Calculated properties

## 3C-gallium phosphide, point defect Pt(Ga), charge -2, spin 1/2, about Cs symmetry, nucleus: P with 3 Ga at 2.31 to 2.33 Å and 1 Pt at 2.32 Å, 2.32 Å from the atom with the most spin, mean of 2 alike
DD-PBE0 on HSE06 geometries results
remark: the isotropic part lacks core polarization
A_iso(³¹P): 29.6 MHz
³¹P anisotropic hyperfine coupling constant b (A∥ = a + 2b): 13.5 MHz

## HfSiO4 [I41/amd], La on Hf's site next to P on Si's site, charge +1, spin 1/2, about C2v symmetry, nucleus: P with 4 O at 1.53 to 1.54 Å, part of the defect, 5.31 Å from the atom with the most spin
PBEsol on HSE06 geometries results
remark: not a gapped ground state in this method; the isotropic part lacks core polarization; in a test radical the isotropic part was over 25% off the all-electron value
A_iso(³¹P): -0.65 MHz
³¹P anisotropic hyperfine coupling constant b (A∥ = a + 2b): -0.11 MHz